Calculated properties

Crystal	Symmetry	Case	Functional	Remark	Result
clean (110) facet of GaSb	-	etch step *Ga + *SbH2 + HBr(g) → *Ga-Br + SbH3(g) (HBr turning SbH2 into SbH3; once the site has reacted with 2 HBr), 1.58 nm² cell	r2SCAN+rVV10	not checked against measurements; a better way to the gas may need less; a higher saddle may lie on the way; the barrier may be largely the molecule's release from another site; the saddle covers only a later part of the step	overall reaction barrier, taken as the greatest climb from any state to a later one on the energy profile including desorption 1.10 eV
amorphous InGaZnO$_{4}$ quenched at 3 K/ps	-	O atom (bonded to 1 In, 2 Ga and 1 Zn; 3.32 Å from the defect) at interstitial H (charge +1; as a hydroxyl; nearest metals Ga at 2.5 Å, In at 2.7 Å, Ga at 2.9 Å, In at 3.1 Å and Zn at 3.1 Å)	LAK on r2SCAN geometries	such values missed their lab check; a learned potential made the glass	¹⁷O quadrupolar coupling constant C_Q -1.80 MHz
EtOH adsorbed on bare 4H-SiC(11-20)	-	coverage 0.93 per nm², reacted: split into C2H5O (on Si) and H (on C), 1 O-H bond opened	r2SCAN+rVV10	this method missed its lab check; other products may be lower	reactive chemisorption energy, gas-phase reference (negative = exothermic) -3.55 eV
Ga at the Σ3 (112)[1-10] symmetric tilt grain boundary in bcc Mo	-	one solute atom per 0.73 nm²	r²SCAN	this method missed its lab check	ΔE$_{seg}$ for the most stable segregation site, bulk Mo substitutional reference (negative = attractive) -0.18 eV
gas-phase ligand transfer Zr(N(CH$_{3}$)$_{2}$)4 + Si$_{2}$H$_{6}$ -> ZrH(N(CH$_{3}$)$_{2}$)3 + CH$_{3}$N(CH$_{3}$)SiH$_{2}$SiH$_{3}$	-	-	PW6B95-D3(BJ)//ωB97X-D3(BJ)	not checked against measurements; the saddle lies below the separated products	H(TS) − H(separated reactants) at 298 K on the singlet (S = 0) surface 4.0 kJ/mol
HZO (HfZrO$_{4}$)	Pc	complex of carbon at the oxygen position and carbon at the oxygen position, polar orthorhombic phase, Hf and Zr in alternate (001) planes, charge -1, spin 1/2, on the O site with 2 Hf and 2 Zr at a mean 2.19 Å and the O site with 2 Hf and 2 Zr at a mean 2.19 Å, about C1 symmetry, nucleus: Hf with 6 O at 2.04 to 2.28 Å and 1 C at 2.48 Å, 3.55 Å from the atom with the most spin, mean of 2 alike	DD-PBE0 on HSE06 geometries	this charge is never the stable one	spin density integrated over the atom's Voronoi cell 0.066 electrons
diamond cubic silicon	-	complex of substitutional aluminum and substitutional aluminum, net spin 1 μB at charge -1 and 0 μB at charge -2	r2SCAN + one-dimensional multiphonon theory with HSE06 coupling	the pair isn't bound at some charges; one charge would lose its carrier to a band; other routes probably dominate; such values missed their lab check badly, and real capture can be far faster	direct NMP electron capture cross section, 300 K, charge state -1 1e-22 cm²
ruthenium aluminide (RuAl)	Pm$\bar{3}$m	random distribution of Ar on the Ru sublattice, 6.1 per 100 lattice sites, or 12% of the Ru sites, atoms at rest, averaged over directions	r2SCAN + Kubo-Greenwood on PBEsol geometries	many defects may have changed form on relaxing	ρ$_{0}$ 146 micro-ohm cm; concentration-normalised residual resistivity of the defects 24 μΩ cm per % of sites